With DFT-PBEsol, we obtain for a (1 1 0)-oriented surface of B2 zirconium cobalt in Pm-3m, no. 221 (6.7 Å thick film) (remark: not the ground state) a γ_surf of 1.75 J/m2. With optPBE-vdW, we obtain for P at the Se position (P_Se) (site 1 of 4) in SnVS₂Se₂ in Pm, no. 6 (dopant: P, 25%) a density of states within about 0.4 eV of the Fermi energy of 0.511 states/eV per atom, a spin polarisation near the Fermi level of 63.37 %, a total spin moment per cell of 2.635 μB and a maximum spin magnetic moment on a single atom of 1.610 μB. With DFT-HSE06, we obtain for a (0 1 0)-oriented surface of AgYCaS₃ in P2₁/m, no. 11 (7.8 Å thick film) a valence band maximum below the vacuum level of 5.79 eV. Calculations on the (010) surface of BaAu2GeTe4 in I222 (4.0 Å film) with DFT-r2SCAN yield a valence band maximum below the vacuum level of 5.39 eV. With DFT-HSE06, we obtain for Ta at the Hf position (Ta_Hf) in ordered Hf₀.₂Ti₀.₈N in I4/mmm, no. 139 (sublattice concentration 1/5) a density of states within about 0.4 eV of the Fermi energy of 0.332 states/eV per atom. Calculations on a neutral Ni interstitial (Niᵢ) in GaNiTlF₆ in P312, no. 149 (27-atom supercell) with DFT-r2SCAN yield a total spin moment per cell of 6 μB and a maximum spin magnetic moment on a single atom of 1.739 μB. With DFT-r2SCAN, we obtain for Si at the Al position (Si_Al) (site 3 of 4) in ordered Sc₀.₅Al₀.₅N in Pm, no. 6 (sublattice concentration 1/8) a computed largest energy gap near the Fermi level of 2.739 eV and a computed HOMO-LUMO gap of 0.000 eV. Calculations on Ga₄InP₄Sb in Imm2, no. 44 with DFT-PBEsol yield a formation energy per atom of -0.27 eV atom⁻¹. With DFT-PBEsol, we obtain for Co₄Sb₄Te₃S in P1, no. 1 an excess enthalpy over a mechanical mixture of P21/c CoSbS and P21/c CoSbTe of 43.44 meV per atom. Calculations on Y6RuI10 in P-1 with CAM-B3LYP yield a computed HOMO-LUMO gap of 3.401 eV. With DFT-HSE06, we obtain for Hg at the Au position (Hg_Au) in AuKSe in Cmcm, no. 63 (sublattice concentration 1/8) (remark: doubtful) a computed largest energy gap near the Fermi level of 0.771 eV. With DFT-PBEsol, we obtain for a neutral vacancy on the Ni sublattice (V_Ni) in Ni₂SrSi₂N in I4/mmm, no. 139 (30-atom supercell) a density of states within about 0.4 eV of the Fermi energy of 0.331 states/eV per atom. Calculations on a (0 1 0)-oriented surface of TiZrN in C2/m, no. 12 (7.9 Å thick film) with HSEsol yield a work function Φ of 3.08 eV. Calculations on a (1 1 0)-oriented surface of NiPd₂Te₂ in Ibam, no. 72 (10.9 Å thick film) with DFT-PBEsol yield a γ_surf of 0.93 J/m2. With PBEsol+D3(BJ), we obtain for Cl at the F position (Cl_F) in CuSrF₄ in I4/mcm, no. 140 (sublattice concentration 1/16) (remark: doubtful: it includes the strain energy of another functional's geometry) an energy of substitution of 2.00 eV. Calculations on a (0 0 1)-oriented surface of CoTi in Cmcm, no. 63 (4.0 Å thick film) with DFT-PBEsol yield a work function Φ of 4.13 eV. With DFT-r2SCAN, we obtain for a (11-20)-oriented surface of NiZr₂P₂ in P6₃/mmc, no. 194 (7.5 Å thick film) a mean nearest-neighbour distance of 2.402 Å, a slab thickness d between the centres of the outermost atoms of 6.006 Å and a minimum interatomic distance of 2.098 Å. Calculations on a (11-20) film of NaAcTe2 (about 9 Å thick ({110} on the underlying cubic axes), with La for the outermost Ac) with DFT-HSE06 yield a computed E_gap of 2.33 eV. Calculations on SnRhY₂ in P2₁/m, no. 11 with r2SCAN+D3(BJ) yield a density of states within about 0.2 eV of the Fermi energy of 0.439 states/eV per atom. Calculations on a (1 0 0)-oriented surface of TlNa₂PS₄ in I-42m, no. 121 (3.5 Å thick film) with SOGGA (remark: doubtful: it includes the strain energy of another functional's geometry) yield a γ_surf of 0.31 J/m2. With DFT-r2SCAN, we obtain for a (10-10)-oriented surface of Bi₂PtSr₆ in P-62m, no. 189 (15.2 Å thick film) a density of states within about 0.2 eV of the Fermi energy of 0.610 states/eV per atom. Calculations on Cd₂Rb₃Cl₇ in I4/mmm, no. 139 with r2SCAN+D4 yield a computed smallest valence-to-conduction band gap at the same k-point of 3.722 eV. Calculations on Ni₆Sc₂Si in P-3m1, no. 164 with DFT-r2SCAN yield a formation energy per atom of -0.52 eV atom⁻¹. With DFT-PBEsol, we obtain for neutral C at an interstitial site (Cᵢ) in CuPd in R-3m, no. 166 (in the palladium-rich limit, using a cell of 32 atoms) (remark: doubtful) a formation energy of 1.66 eV.